| crystal | symmetry | system | method | remark | volume change per La atom relative to the pure host [Å³] |
|---|---|---|---|---|---|
| Cu | Fm-3m | ordered alloy with La on 1 of 16 Cu sites, neutral Cu15La cell of symmetry Im-3m | DFT-r2SCAN | good to about 1 Å³ | 24.1 |